Computed values

We ran DFT-PBEsol on rhombohedral AlBNAs (R3m, rhombohedral) (ε_biax = -0.75% in the (10-10) plane) and found that its perpendicular strain ε_⊥ along the (10-10) normal is 0.305 %.
When CuPt-ordered In2AsSb (R3m, rhombohedral) (ε_biax = +0.75% in the (10-10) plane) is calculated with DFT-PBEsol, the perpendicular strain ε_⊥ along the (10-10) normal is -0.597 %.
We ran DFT-PBE on smithsonite (ZnCO3) (R-3c) (-3% biaxial strain in the (10-10) plane) (remark: doubtful) and found that its perpendicular strain ε_⊥ along the (10-10) normal is 2.407 %.
We ran DFT-PBEsol on Cd2AsI (R-3m) (-2% biaxial strain in the (10-10) plane) and found that its perpendicular strain ε_⊥ along the (10-10) normal is 2.041 %.
When rhombohedral K2CaC2O6 (R-3m, rhombohedral) (ε_biax = -1% in the (10-10) plane) is calculated with DFT-PBEsol, the perpendicular strain ε_⊥ along the (10-10) normal is 0.617 %.
When rhombohedral SnPbSe2 (R-3m, rhombohedral) (ε_biax = -1.2% in the (10-10) plane) is calculated with DFT-PBEsol, the perpendicular strain ε_⊥ along the (10-10) normal is 1.129 %.
When rhombohedral YZnPO (R-3m, rhombohedral) (ε_biax = +0.8% in the (10-10) plane) is calculated with DFT-PBEsol, the perpendicular strain ε_⊥ along the (10-10) normal is -0.537 %.
We ran DFT-PBEsol on Mg2Zn3O5 (R3m) (-1% biaxial strain in the (10-10) plane) and found that its perpendicular strain ε_⊥ along the (10-10) normal is 1.060 %.
When rhombohedral Na2Sb4O11 (R-3c, rhombohedral) (ε_biax = +2% in the (10-10) plane) is calculated with DFT-r2SCAN, the perpendicular strain ε_⊥ along the (10-10) normal is -1.688 %.